| Crystal | Symmetry | System | Theory | Fermi contact hyperfine coupling a_iso of ¹⁷O [MHz] | Oxygen-17 anisotropic hyperfine constant b, defined by A∥ = a + 2b [MHz] | eQV_zz/h at the ¹⁷O nucleus [MHz] | Voronoi atomic spin population ρ [electrons] |
|---|---|---|---|---|---|---|---|
| monoclinic HfO₂ | P2₁/c | oxygen self-interstitial, charge +1, spin 1/2, about C1 symmetry, nucleus: O with 3 Hf at 2.07 to 2.13 Å and 1 O at 2.20 Å, 2.2 Å from the atom with the most spin | PBEsol on HSE06 geometries | -22.8 | -32.9 | -2.26 | 0.207 |